First-principles data

CeMn2GeN in No. 63 by HSE06 -> theoretical band gap 0.0 eV
Y3AsS2 in No. 164 by HSE06 -> theoretical band gap 0.0 eV
Y2Co3Ge in No. 166 by r²SCAN -> theoretical band gap 0.0 eV
AuSnGeTe3 in No. 11 by HSE06 -> theoretical band gap 0.0 eV
U2Np3O10 in No. 2 by r²SCAN+U -> theoretical band gap 0.7 eV
CsTlTcF6 in No. 102 by HSE06 -> theoretical band gap 4.4 eV
NiIrCuGe in No. 216 by HSE06 -> theoretical band gap 0.0 eV
K2TlBr3 in No. 71 by HSE06 -> theoretical band gap 4.4 eV